Calculated properties

When CaZn₂P₂ (P3̄m1) (+3% uniaxial strain along [11-20]) is calculated with TASK, the calculated direct gap Eg,dir is 1.696 eV. We ran PET-OMAD-S (machine-learned potential) on ScHfIr₂ (Fm3̄m) and found that its volume per atom is 17 Å3/atom. We ran PBEsol on TiNbC₂ (P6̄m2) and found that its density of states N(E) averaged over approximately EF ± 0.2 eV is 0.288 states/eV per atom, its mean Fermi speed is 5.893 10⁵ m/s, its Voigt–Reuss–Hill shear modulus is 80.78 GPa, its Hill Young's modulus EH is 217.1 GPa and its Hill-averaged Poisson ratio is 0.344. When SnGeSi (P3m1) (-1% biaxial strain in the (0001) plane) is calculated with PBEsol (remark: without LO-TO splitting), the maximum zone-center phonon frequency (no LO-TO splitting) is 450 cm-1. When B3 BeS (+2% biaxial strain in the (111) plane) is calculated with HSE06, the calculated band gap Eg is 4.1 eV. In the lab, unstrained BeS (F-43m) shows a band gap of 5.5 eV. We ran optB88-vdW on TaPt (P4/nmm) (remark: without LO-TO splitting) and found that its maximum zone-center phonon frequency (no LO-TO splitting) is 174 cm-1. When KNaMgTe₂ (I4̄m2) is calculated with PBEsol, the lowest zone-center optical phonon frequency (negative if imaginary) is 41.82 cm-1, the direction-averaged optical dielectric constant is 5.172 and the polarization-averaged long-wavelength refractive index is 2.274. We ran r²SCAN on LuVO₄ (Cmcm) and found that its heat of formation is -3.2 eV/atom. We ran HSE06 on Pd₁₀ZnAg (C2/m) and found that its volume per atom is 15 Å3/atom. When ZrTa₂MoB₄ (Pmm2) is calculated with PBEsol, the calculated band gap Eg is 0.0 eV. We ran HSEsol on Fe₂RuZn₃ (P4/mmm) (remark: doubtful: the cell isn't fully relaxed) and found that its net magnetic moment μ is 1.1 μB/atom. When Sn₃HgSeTe₃ (Amm2) is calculated with PET-MAD-S 1.6 (machine-learned potential), the heat of formation is -0.3 eV/atom. When Sc₆WO₁₂ (R3̄) (+5.4% shear strain between [1-100] and [0001]) is calculated with TPSSh, the calculated band gap Eg is 4.2 eV. We ran PBEsol on Pb₂MgSe₃ (P3̄m1) and found that its ρ_calc is 7.268 g/cm³, its average nearest-neighbour interatomic distance is 2.907 Å, its a-axis length is 4.157 Å, its lattice parameter c is 10.31 Å and its average distance from the Mg site to its 6 nearest neighbors is 2.797 Å. When Sc₂O₃ (R3̄c) is calculated with r²SCAN, the calculated band gap Eg is 4.8 eV. In the lab, Sc2O3 (Ia-3) shows a band gap of 5.7 eV. We ran PBEsol on Ag₂SnSTe₂ (P3m1) and found that its K0 is 70 GPa. When CuPbF6 (R-3) is calculated with r²SCAN, the net magnetic moment μ is 0.1 μB/atom. We ran PBEsol on In3Ga2P2Sb3 (R3m) (+1% uniaxial strain along [0001], other dimensions held) and found that its strain energy is 0.935 meV per atom and its uniaxial stress σ (positive in tension) is 1.042 GPa. When Zr₄NiCu (Cmmm) is calculated with MACE-MPA-0 (machine-learned potential), the lowest zone-center optical phonon frequency (negative if imaginary) is 20.30 cm-1. When Mg₄AuAl (I422) is calculated with EAM (force field) (remark: doubtful: it relaxed to a cell whose proportions differ from the given one's by over 8%; without LO-TO splitting), the maximum zone-center phonon frequency (no LO-TO splitting) is 314 cm-1. When TiVC (P4/nmm) is calculated with MACE-MPA-0 (machine-learned potential), the heat of formation is -0.6 eV/atom. When Au₃NbSe₃Te (R3m) is calculated with LDA, the volume per atom is 26 Å3/atom. We ran PBEsol on Ca₅SSe₄ (Immm) and found that its Voigt–Reuss–Hill shear modulus is 36.08 GPa, its Hill Young's modulus EH is 88.47 GPa, its Hill-averaged Poisson ratio is 0.226, its speed of sound (longitudinal, polycrystalline) is 5.255 km/s and its polycrystalline shear wave velocity is 3.126 km/s. When TiPdSn (P6₃/mmc) is calculated with r²SCAN, the heat of formation is -0.5 eV/atom.